## rhombohedral TaKBr₃Cl₃ in R3m, #160
HSEsol results
E_form: -1.5 eV per atom

## hexagonal PbCuYb in P6₃/mmc, #194
r2SCAN results
E_form: -0.4 eV per atom

## orthorhombic TaMgBaN₃ in Imm2, #44
r2SCAN results
theoretical density: 7.34 g/cm3
cohesion energy: 5.63 eV per atom

## cubic Sc₃SiN in Pm3̄m, #221
PBE results
incompressibility: 118 GPa

## triclinic Co₃Li₂F₁₂ in P1, #1
r2SCAN+U results
remark: the magnetic order is undecided
net spin moment: 0.0 Bohr magnetons per atom

## monoclinic Cu₃AgGe₄O₁₂ in P2/m, #10
r2SCAN results
net spin moment: 0.0 Bohr magnetons per atom

## tetragonal MnCs₂F₄ in I4/mmm, #139
r2SCAN+U results
bulk modulus (K): 38 GPa
G: 16 GPa
elastic modulus (E): 42 GPa

## tetragonal Sn₂AgSbTe₄ in P4/mmm, #123
r2SCAN+rVV10 results
theoretical density: 6.87 g/cm3
E_compound − E_competing phases: 51 meV/atom
cohesion energy: 3.02 eV per atom
electronic DOS g(E_F): 0.19 per eV per atom

## orthorhombic FeCo₂O₃F in Ima2, #46, element: Co
PBEsol+U+V results
average linear-response Hubbard U: 7.43 eV
linear-response inter-site V averaged over the ligands: 0.91 eV
d character of the VBM (PBEsol+U+V): 20 %

## cubic ZnMgTh₆C₂ in Fm3̄m, #225
r2SCAN results
incompressibility: 82 GPa

## La3Re2O10 in C2/m
r2SCAN results
largest site-resolved magnetic moment: 0.16 μ_B
saturation magnetisation μ_0M_s: 0.00 T
min(E_non-FM) − E_FM: -1 meV per magnetic atom

## Re2SiC in P63/mmc
r2SCAN results
E_form: 0.1 eV per atom

## tetragonal Pt₂Ta₅Ge in I4/mcm, #140
r2SCAN results
volume per atom: 17 A^3/atom

## LuYCr2O8 in I-4m2
r2SCAN+U results
volume per atom: 13 A^3/atom

## rhombohedral ReVMg₂O₆ in R3, #146
r2SCAN results
calculated E_gap: 0.2 eV

## orthorhombic Cu₉K₂S₈ in Immm, #71
r2SCAN results
net spin moment: 0.0 Bohr magnetons per atom

## tetragonal Ni₂TlSe₂ in I4/mmm, #139
r2SCAN results
incompressibility: 48 GPa

## trigonal Be₂MgN₂ in P3̄m1, #164
diffusion Monte Carlo on cohesion (with LDA's fixed nodes) results
DMC atomization energy per atom: 4.79 eV per atom

## RhTa2S6 in C2/m
rev-vdW-DF2 results
volume per atom: 19 A^3/atom

## rhombohedral VTaC₂ in R3̄m, #166
r2SCAN results
ε_d of occupied Ta states: -5.37 eV

## Ni2Ga3Sb2 in R-3m
PBE results
net spin moment: 0.0 Bohr magnetons per atom

## orthorhombic VCoLiO₄ in Imma, #74
r2SCAN results
E_form: -2.2 eV per atom

## tetragonal NpThF₉ in P422, #89
r2SCAN results
remark: the magnetic order is undecided
largest site-resolved magnetic moment: 1.79 μ_B
saturation magnetisation μ_0M_s: 0.17 T
min(E_non-FM) − E_FM: 0.0 meV per magnetic atom

## K3YIr2O9 in P63/mmc
HSE06 results
calculated E_gap: 2.0 eV